{"compound": "Nd(IO3)3", "space_group": "P21/c", "method": "HSE", "remark": "4f levels left out", "calculated energy band gap [eV]": 4.91}
{"compound": "Cr4ZrN5", "space_group": "I4/m", "method": "r²SCAN", "crystal density [g cm⁻³]": 6.33, "decomposition energy ΔEd (compound minus competing phases) [meV per atom]": 59, "E_coh per atom [eV per atom]": 5.38, "Fermi-level density of states [per eV per atom]": 0.23}